Calculated properties

formula; symmetry; system; functional; remark; result
Ta4N5; I4/m; -; r2SCAN, for its lowest face; -; "γs 1.53 J/m²; work function 2.92 eV"
Cs2RbYF6; Fm-3m; -; r²SCAN; -; r2SCAN electronic dielectric constant 2.12
GaGeSe; R-3m; -; r2SCAN+rVV10, harmonic; -; "lowest zone-center optical phonon frequency from r2SCAN (imaginary modes shown as negative) 49 cm-1; max. phonon frequency at q = 0 (r2SCAN, without NAC) 308 cm-1; lowest phonon frequency at cell-doubling wave vectors from r2SCAN (negative values denote imaginary modes) 16 cm-1; wavenumber of the largest imaginary mode at the r²SCAN level (written as negative, 0 if absent) 0 cm-1; maximum phonon energy ħω_max (r²SCAN) 308 cm-1; mean vibrational frequency from the r²SCAN functional 172 cm-1"
Ag2SiS3; P2_1/c; -; HSE06; -; computed band-gap energy 2.5 eV
PrNi5Sn (10-10) surface; P6_3/mmc; -; r²SCAN; -; work function φ 4.2 eV
Y3Pt4Ge6 (014) surface; P2_1/m; -; r²SCAN; -; r²SCAN adsorption energy E_ads of molecularly adsorbed H2 -0.22 eV
Ni3Pt4Ga (001) surface; I4/mmm; -; r²SCAN; -; surface energy σ 1.9 J/m²
BiSbTe3; R3m; interstitial Mg; a hydrogen-like model (on r2SCAN+rVV10's band mass); a hydrogen-like estimate; "donor ionization energy 0.00 eV; trap depth of the deepest defect level, relative to the nearest band edge 0.00 eV"
MgRuB; Pnma; -; r²SCAN; the magnetic order is undecided; "maximum local magnetic moment 0.09 Bohr magnetons; magnetic polarization J 0.03 T; unsigned degree of spin polarisation at EF 20 %; energy change from FM to the most stable non-FM ordering 2 meV per magnetic atom"
Hf2Zr2N3; C2/m; -; r²SCAN; -; formation energy from the elements -1.7 eV per atom
Nb3Se4; P6_3/m; -; r2SCAN+rVV10; -; formation energy from the elements -1.0 eV per atom
t-lanthanum orthovanadate; -; -; HSE06 (on a learned potential's structures, which DFT didn't relax again where its forces were small, with any size correction from that potential's own relaxations, and in HSE06's lattice); -; lowest barrier to long-range interstitial Cu migration with the HSE06 hybrid functional 0.083 eV